First-principles data

Cs2Cd2SPo2 (C2/m, monoclinic), (010) slab, film 4.7 angstroms in thickness / PBEsol / specific surface energy 0.3 J/m2
Sc2InN3 (Pmmn, orthorhombic), (100) slab, film 9.6 angstroms in thickness / r²SCAN / specific surface energy 2.5 J/m2
D024 ZrPt3, (0001) slab, film 6.9 angstroms in thickness / PET-OMAD-S (machine-learned potential) / specific surface energy 1.9 J/m2
Pt4Pd3 (Immm, orthorhombic), (010) slab, film 3.9 angstroms in thickness / HISS (remark: doubtful: it includes the strain energy of another functional's geometry) / specific surface energy 1.8 J/m2
beta-RbCrCl3 (C2/m, monoclinic), (100) slab, film 6.0 angstroms in thickness / AM05 (remark: not the ground state; doubtful: it includes the strain energy of another functional's geometry) / specific surface energy 0.1 J/m2
Ba2CaUO6 (P21/c, monoclinic), (010) slab, film 9.1 angstroms in thickness / r²SCAN / specific surface energy 1.2 J/m2
MgAg8Sn2 (C2/m, monoclinic), (110) slab, film 7.9 angstroms in thickness / PET-OMat-S (machine-learned potential) / specific surface energy 0.8 J/m2
Hf4In2BN (P-3m1, trigonal), (10-10) slab, film 8.6 angstroms in thickness / PET-MAD-S 1.6 (machine-learned potential) / specific surface energy 2.3 J/m2
Sc4GeS3 (I4/mmm, tetragonal), (100) slab, film 13.1 angstroms in thickness / SevenNet-0 (machine-learned potential) / specific surface energy 0.5 J/m2
MnFePtNi3 (P4mm, tetragonal), (110) slab, film 3.7 angstroms in thickness / HSEsol (remark: doubtful: it includes the strain energy of another functional's geometry) / specific surface energy 2.0 J/m2
VTe4 (P4/mcc, tetragonal), (100) slab, film 12.7 angstroms in thickness / LDA (remark: doubtful: it includes the strain energy of another functional's geometry) / specific surface energy 0.2 J/m2
SrCuInSe3 (P21/m), (010) surface, 8.1 Å film / PBEsol+D3(BJ) (remark: doubtful: it includes the strain energy of another functional's geometry) / specific surface energy 0.8 J/m2
NiF3 (nickel trifluoride) (R-3, rhombohedral), (11-20) slab, film 9.6 angstroms in thickness / HSE06 (remark: doubtful: it includes the strain energy of another functional's geometry) / specific surface energy 0.3 J/m2
Ca4IrZn (C2/c, monoclinic), (001) slab, film 5.5 angstroms in thickness / HSE06 (remark: doubtful: it includes the strain energy of another functional's geometry) / specific surface energy 0.4 J/m2
MgHf2S4 (C2/m, monoclinic), (001) slab, film 11.0 angstroms in thickness / HSE06 (remark: doubtful: it includes the strain energy of another functional's geometry) / specific surface energy 1.7 J/m2
MgZn4Se4Te (Cm, monoclinic), (010) slab, film 8.2 angstroms in thickness / HSE06 / specific surface energy 0.3 J/m2
HgZn2SSe2 (Imm2, orthorhombic), (010) slab, film 8.1 angstroms in thickness / HISS (remark: doubtful: it includes the strain energy of another functional's geometry) / specific surface energy 0.3 J/m2
Mg4Pt2InAl (P-6m2), (11-20) surface, 9.0 Å film / SevenNet-0 (machine-learned potential) / specific surface energy 0.8 J/m2
V5Si (Cmmm), (010) surface, 12.2 Å film / PBEsol / specific surface energy 3.2 J/m2
KAuCl2 (P63/mmc, hexagonal), (11-20) slab, film 12.4 angstroms in thickness / PET-OMAD-S (machine-learned potential) / specific surface energy 0.1 J/m2
CdSnSb2 (I-42d, tetragonal), (110) slab, film 9.2 angstroms in thickness / r²SCAN / specific surface energy 0.5 J/m2
SrCaMgAsSb (Cmc21, orthorhombic), (110) slab, film 8.7 angstroms in thickness / revTPSS (remark: doubtful: it includes the strain energy of another functional's geometry) / specific surface energy 0.9 J/m2
FePt2Ni (I-4m2), (100) surface, 9.3 Å film / r2SCAN+rVV10 / specific surface energy 2.6 J/m2
CrRh (P4/mmm), (110) surface, 5.5 Å film / LDA (remark: doubtful: it includes the strain energy of another functional's geometry) / specific surface energy 4.0 J/m2